Simulation summary

| Crystal | Symmetry | System | Method | DOS near EF (about ±0.4 eV) [states/eV per atom] |
|---|---|---|---|---|
| La2Cr2C3 | C2/m | Cu substituting for Cr, 1 in 8 | HSE06 | 0.421 |
| Pt3Si | I4/mcm | - | HSE06 | 0.240 |
| W₄TaTi | No. 65 | - | HSE06 | 0.588 |
| Nb₂C | No. 60 | Mo substituting for Nb (MoNb), substitution level 1/16 | HISS | 0.267 |